Simulation summary

| Formula | Symmetry | Method | Remark | E$_{mix}$ (ref. Ge$_{8}$SSe$_{5}$Te$_{2}$ and Sn$_{8}$SSe$_{5}$Te$_{2}$, both Pm) [meV/atom] |
|---|---|---|---|---|
| Sn$_{6}$Ge$_{2}$SSe$_{5}$Te$_{2}$ | Pm, monoclinic | LDA | doubtful: it includes the strain energy of another functional's geometry | 15.54 |